Calculations on CuScO₂ in No. 160 with SevenNet-l3i5 (machine-learned potential) yield a lowest optical phonon at the zone centre (negative if imaginary) of 101.7 cm⁻¹.